A complex of titanium substituting for hafnium and zirconium substituting for hafnium in monoclinic hafnium(IV) oxide (charge -1, spin 1/2, about C1 symmetry, nucleus: Ti with 7 O at 2.03 to 2.32 Å, part of the defect and with the most spin) was studied in hybrid DFT (HSE06), where its atomic spin population (Voronoi partitioning) equals 0.904 electrons, its integrated s spin density inside the atomic PAW sphere equals 0.005 electrons, its local p-channel spin population (PAW-sphere projection) equals 0.006 electrons and its d-orbital spin population in the atom's PAW sphere equals 0.872 electrons. Silver substituting for silicon in zinc-blende Si0.5Ge0.5 (an ordered alloy, charge -1, spin 1, about C3v symmetry, nucleus: Ge with 3 Si at 2.36 to 2.39 Å and 1 Ag at 2.50 Å, 2.5 Å from the atom with the most spin, mean of 3 alike) was studied in DD-PBE0 on HSE06 geometries (remark: the ground state is unsure), where its atomic spin population (Voronoi partitioning) equals 0.236 electrons. Within hybrid DFT (HSE06), Cu on Si's site in 3C-SiC (space group F-43m) (3C polytype, charge 0, spin 3/2, about Td symmetry, nucleus: Si with 4 C at 1.88 to 1.89 Å, 5.34 Å from the atom with the most spin, mean of 12 alike) is found to have an atomic spin population (Voronoi partitioning) of -0.001 electrons. A complex of scandium substituting for hafnium and yttrium substituting for zirconium in ordered Hf0.5Zr0.5O2 (space group Pc, #7) (polar orthorhombic phase, Hf and Zr in alternate (001) planes, charge -1, spin 1/2, about C1 symmetry, nucleus: Y with 8 O at 2.15 to 3.07 Å, part of the defect, 2.37 Å from the atom with the most spin) was studied in PBEsol on HSE06 geometries (remark: this charge is never the stable one), where its atomic spin population (Voronoi partitioning) equals -0.002 electrons. A complex of nitrogen substituting for oxygen and tantalum substituting for zirconium in monoclinic zirconium(IV) oxide (charge +1, spin 1/2, on the O site with 3 Zr at a mean 2.09 Å, about C1 symmetry, nucleus: Zr with 6 O at 2.06 to 2.25 Å and 1 N at 2.18 Å, 2.18 Å from the atom with the most spin) was studied in r²SCAN on HSE06 geometries (remark: this charge is never the stable one), where its atomic spin population (Voronoi partitioning) equals -0.001 electrons. Within r²SCAN on HSE06 geometries, a complex of arsenic substituting for nitrogen and a hydrogen interstitial in wurtzite gallium mononitride (charge 0, spin 1/2, about Cs symmetry, nucleus: N with 4 Ga at 1.90 to 1.96 Å, 1.96 Å from the atom with the most spin, mean of 2 alike) (remark: this charge is never the stable one) is found to have an atomic spin population (Voronoi partitioning) of 0.068 electrons. A complex of fluorine substituting for oxygen and an oxygen vacancy in bixbyite yttrium sesquioxide (charge 0, spin 1/2, about C1 symmetry, nucleus: Y with 6 O at 2.24 to 2.36 Å, 3.76 Å from the atom with the most spin) was studied in hybrid DFT (HSE06), where its atomic spin population (Voronoi partitioning) equals 0.097 electrons, its integrated s spin density inside the atomic PAW sphere equals 0.003 electrons, its local p-channel spin population (PAW-sphere projection) equals 0.015 electrons, its d-orbital spin population in the atom's PAW sphere equals 0.047 electrons and its f-orbital spin population in the atom's PAW sphere equals 0.003 electrons. A complex of fluorine substituting for oxygen and hafnium substituting for germanium in alpha-quartz germanium(IV) oxide (charge 0, spin 1/2, about C1 symmetry, nucleus: F with 1 Hf at 1.97 Å, part of the defect, 2.41 Å from the atom with the most spin) was studied in r²SCAN on HSE06 geometries (remark: this charge is never the stable one), where its atomic spin population (Voronoi partitioning) equals 0.109 electrons. Within hybrid DFT (HSE06), a complex of substitutional gallium and a chromium interstitial in diamond cubic elemental silicon (charge 0, spin 5/2, about C3v symmetry, nucleus: Si with 4 Si at 2.35 to 2.36 Å, 4.55 Å from the atom with the most spin, mean of 3 alike) is found to have an atomic spin population (Voronoi partitioning) of 0.008 electrons, an integrated s spin density inside the atomic PAW sphere of 0.001 electrons, a local p-channel spin population (PAW-sphere projection) of 0.001 electrons and a d-orbital spin population in the atom's PAW sphere of 0.001 electrons. Within r²SCAN on HSE06 geometries, a complex of substitutional beryllium and substitutional oxygen in cubic diamond (carbon) (charge -1, spin 1/2, about Cs symmetry, nucleus: C with 4 C at 1.48 to 1.55 Å, 1.48 Å from the atom with the most spin, mean of 2 alike) is found to have an atomic spin population (Voronoi partitioning) of -0.008 electrons. A complex of nitrogen substituting for phosphorus and a gallium vacancy in 3C-gallium monophosphide (charge -1, spin 1, about C3v symmetry, nucleus: Ga with 4 P at 2.36 to 2.39 Å, 2.36 Å from the atom with the most spin, mean of 6 alike) was studied in DD-PBE0 on HSE06 geometries, where its atomic spin population (Voronoi partitioning) equals 0.020 electrons. F on O's site next to a vacancy of Hf in HfSiO4 (space group I41/amd) (charge 0, spin 1/2, about C1 symmetry, nucleus: Si with 4 O at 1.60 to 1.69 Å, 1.69 Å from the atom with the most spin) was studied in r²SCAN on HSE06 geometries (remark: this charge is never the stable one), where its atomic spin population (Voronoi partitioning) equals -0.009 electrons. Within r²SCAN on HSE06 geometries, a complex of lanthanum substituting for aluminum and an oxygen self-interstitial in sapphire (aluminum(III) oxide) (charge +2, spin 1, about C1 symmetry, nucleus: La with 11 O at 2.11 to 3.06 Å, part of the defect, 4.18 Å from the atom with the most spin) is found to have an atomic spin population (Voronoi partitioning) of 0.026 electrons. A rhodium interstitial in beta-trisilicon tetranitride (charge 0, spin 1/2, about C1 symmetry, nucleus: Si with 4 N at 1.73 to 1.75 Å, 3.18 Å from the atom with the most spin) was studied in hybrid DFT (HSE06), where its atomic spin population (Voronoi partitioning) equals 0.000 electrons. A complex of the vacancy and a fluorine interstitial in germanium-I (at the measured lattice, charge 0, spin 1/2, about Cs symmetry, nucleus: Ge with 3 Ge at 2.43 to 2.46 Å and 1 F at 2.80 Å, with the most spin) was studied in PBEsol on HSE06 geometries (remark: sensitive to the k-mesh), where its atomic spin population (Voronoi partitioning) equals 0.371 electrons. A complex of carbon substituting for oxygen and sulfur substituting for oxygen in alpha-quartz silicon(IV) oxide (charge +1, spin 1/2, about C1 symmetry, nucleus: Si with 3 O at 1.60 to 1.64 Å and 1 C at 1.86 Å, 1.86 Å from the atom with the most spin) was studied in r²SCAN on HSE06 geometries, where its atomic spin population (Voronoi partitioning) equals 0.010 electrons. Within PBEsol on HSE06 geometries, a complex of lithium substituting for gallium and zirconium substituting for gallium in beta-gallium sesquioxide (space group C2/m, #12) (charge +1, spin 1, on the Ga site with 4 O at a mean 1.84 Å and the Ga site with 6 O at a mean 2.00 Å, about C1 symmetry, nucleus: Zr with 6 O at 2.03 to 2.17 Å, part of the defect, 4.85 Å from the atom with the most spin) is found to have an atomic spin population (Voronoi partitioning) of 0.000 electrons. Within DD-PBE0 on HSE06 geometries, a complex of magnesium substituting for aluminum and oxygen substituting for nitrogen in wurtzite aluminium nitride (charge +1, spin 1/2, about Cs symmetry, nucleus: Mg with 3 N at 1.98 to 2.21 Å and 1 O at 2.02 Å, part of the defect, 2.21 Å from the atom with the most spin) is found to have an atomic spin population (Voronoi partitioning) of 0.025 electrons. Ga on Sn's site next to Zn on Sn's site in rutile SnO2 (space group P42/mnm) (charge -2, spin 1/2, about Cs symmetry, nucleus: Sn with 6 O at 1.99 to 2.11 Å, 3.71 Å from the atom with the most spin) was studied in PBEsol on HSE06 geometries, where its atomic spin population (Voronoi partitioning) equals -0.001 electrons.